First-principles data

At the DFT-r2SCAN level, a Zn atom (bonded to 5 O at 1.92 to 2.49 Å) in InGaZnO4 in the amorphous phase (quenched, defect-free, sample ID 3) (remark: such values missed their lab check; a learned potential made the glass) shows a quadrupole coupling C_Q of ⁶⁷Zn of -14.0 MHz and a field-gradient asymmetry η of 0.85.